{"formula": "Nb3NiSi2", "sg": "Pnma", "xc": "r2SCAN", "V/N [Å^3/atom]": 15}
{"formula": "La3RhSe2(01-11)", "sg": "P-3m1", "xc": "r2SCAN", "surface energy per unit area [J/m2]": 0.8}
{"formula": "AgAsMoS", "sg": "P-6m2", "xc": "r2SCAN+rVV10", "volumetric mass density [g/cm^3]": 7.11, "cohesive energy Ec [eV/atom]": 4.14, "total DOS at the Fermi energy [per eV per atom]": 0.492}
{"formula": "CsInTe2", "sg": "I4/mcm", "xc": "r2SCAN+rVV10", "volumetric mass density [g/cm^3]": 5.38, "E_compound − E_competing phases [meV/atom]": -71, "cohesive energy Ec [eV/atom]": 3.03}
{"formula": "FeMgNiSe4Sn", "sg": "Pm", "xc": "r2SCAN+rVV10", "volumetric mass density [g/cm^3]": 5.46, "E_compound − E_competing phases [meV/atom]": 74, "cohesive energy Ec [eV/atom]": 3.84, "total DOS at the Fermi energy [per eV per atom]": 0.24}
{"formula": "FeGe4La2", "sg": "Amm2", "xc": "PBEsol", "V/N [Å^3/atom]": 21}
{"formula": "Ta3Re2C3", "sg": "I4/mmm", "xc": "r2SCAN", "volumetric mass density [g/cm^3]": 16.35, "cohesive energy Ec [eV/atom]": 8.29, "total DOS at the Fermi energy [per eV per atom]": 0.228}
{"formula": "MnF3", "sg": "C2/c", "case": "double counting: following, bands: r2scan, kelvin: 600", "xc": "r2SCAN+DMFT at 600 K", "fraction of states at the poorer edge of the gap from a single magnetic species in dynamical mean-field theory [%]": 84}
{"formula": "CuHgPd2(110)", "sg": "P4/mmm", "xc": "r2SCAN", "work function Φ [eV]": 4.7}
{"formula": "S4SnZr", "sg": "P3m1", "xc": "r2SCAN+rVV10", "magnetic moment per atom [μB/atom]": 0.0}
{"formula": "SSeSn2", "sg": "P21/m", "xc": "r2SCAN+rVV10", "volumetric mass density [g/cm^3]": 5.61, "E_compound − E_competing phases [meV/atom]": 13, "cohesive energy Ec [eV/atom]": 3.64}
{"formula": "K2O2Ru", "sg": "P-42m", "xc": "r2SCAN", "maximum local moment m_max [Bohr magnetons]": 0.56, "magnetisation μ0M [T]": 0.00, "min(E_non-FM) − EFM [meV per magnetic atom]": -66}
{"formula": "RbF", "sg": "Pm-3m", "xc": "r2SCAN", "E_form [eV/atom]": -2.8, "lab value": "RbF (Fm-3m): formation enthalpy -549 kJ/mol, or -2.85 eV/atom (298 K)"}
{"formula": "CrRu7Si8", "sg": "R3", "xc": "r2SCAN", "maximum local moment m_max [Bohr magnetons]": 2.51, "magnetisation μ0M [T]": 0.00, "absolute value of the spin polarization at EF [%]": 0.00, "min(E_non-FM) − EFM [meV per magnetic atom]": -17}
{"formula": "IrMnNiScY", "sg": "Cm", "xc": "r2SCAN", "maximum local moment m_max [Bohr magnetons]": 3.77, "magnetisation μ0M [T]": 0.00, "absolute value of the spin polarization at EF [%]": 0.00, "min(E_non-FM) − EFM [meV per magnetic atom]": -54}
{"formula": "Ca7Co8LaN8", "sg": "I-4m2", "xc": "r2SCAN", "E_form [eV/atom]": -0.7}